When monoclinic Nb$_2$O$_3$Br$_4$ in C2 is calculated with HSE06, the calculated smallest direct band-gap energy E$_g$,dir is 2.89 eV. When trigonal indium sulphide is calculated with r²SCAN+rVV10, the calculated smallest direct band-gap energy E$_g$,dir is 1.44 eV. Measurements on In2S3 (β, I41/amd) find a smallest direct gap of 2.03 eV (300 K, optical). We ran r²SCAN+rVV10 on monoclinic RbS$_2$ in C2 and found that its calculated smallest direct band-gap energy E$_g$,dir is 2.32 eV. We ran HSE06 on BaSbS3 in P21/c and found that its calculated smallest direct band-gap energy E$_g$,dir is 2.85 eV. When cubic Ba$_2$ZnTeO$_6$ in Fm-3m is calculated with HSE06, the calculated smallest direct band-gap energy E$_g$,dir is 2.75 eV and the volumetric mass density is 6.93 g cm⁻³. When orthorhombic Na$_2$AgAlP$_2$ in Ibam is calculated with HSE06, the calculated smallest direct band-gap energy E$_g$,dir is 1.77 eV. When tetragonal sulfur diiodide (SI$_2$) in P4$_2$nm is calculated with r²SCANh, the calculated smallest direct band-gap energy E$_g$,dir is 1.63 eV and the volumetric mass density is 3.96 g cm⁻³. When orthorhombic Rb$_2$YF$_5$ in Cmcm is calculated with r2SCAN, the calculated smallest direct band-gap energy E$_g$,dir is 7.18 eV.